First-principles data

## rhombohedral Lu8O8H7F [R3m], pressurized to 20 GPa
PBEsol results
hole conductivity effective mass (directional harmonic mean): 1.201 m_0

## triclinic C6H5BrN2 [P-1], pressurized to 4 GPa
optPBE-vdW results
remark: doubtful
hole conductivity effective mass (directional harmonic mean): 5.092 m_0